Computed values

hydroxylated anatase TiO2(001), with 4.7 terminal OH per nm², surface Ti atom (bonded to 5 O, and to N of the adsorbate; 1.6 Å below the adsorbate-free surface's top heavy atom) beside intact adsorbed benzotriazole, coverage 0.78 per nm²; HSE06 ΔSCF on r2SCAN+rVV10 geometries (remark: its lab check passed, but had no case like this; the real surface's full reconstruction is left out; its calibration, in a metal, may not carry over; less sure for a transition metal in a compound); core-level Ti 2p3/2 binding energy (from the vacuum level of the adsorbate-free surface, calibrated to one measured line): 463.78 eV
clean (100) surface of TiN, surface Ti atom (bonded to 5 N, and to O of the adsorbate; level with the adsorbate-free surface's top heavy atom; one of 3 alike) beside the adsorbed product of the step Ti(OiPr)4 → Ti(OiPr)3* + OiPr*, adsorbate coverage of 0.86 per nm²; RPBE ΔSCF on r2SCAN+rVV10 geometries (remark: its lab check passed, but had no case like this; not fully relaxed in its magnetic state; its calibration, in a metal, may not carry over; the product may have lower forms); core-level Ti 2p3/2 binding energy (from the Fermi level, calibrated to one measured line): 454.96 eV
bare TiSi2 (001) substrate (C54 phase), surface Ti atom (bonded to 5 Si, and to Br of the adsorbate; 0.1 Å above the adsorbate-free surface's top heavy atom) beside adsorbed atomic Br, adsorbate coverage of 0.64 per nm²; RPBE ΔSCF on r2SCAN+rVV10 geometries (remark: its lab check passed, but had no case like this; the thin slab distorts; the surface is metastable, as it has a lower form; includes a rearrangement of the slab; its calibration, in a metal, may not carry over; a bond of the surface opens); core-level Ti 2p3/2 binding energy (from the Fermi level, calibrated to one measured line): 454.15 eV